Calculated properties

[rVV10] Pd2LaGe2 (space group No. 139): DOS within ~0.4 eV of EF = 0.588 states/eV per atom
[GGA-PBE] NbMoSe4 (space group No. 187), W incorporated on the Mo sublattice, 1 in 4: DOS within ~0.4 eV of EF = 0.400 states/eV per atom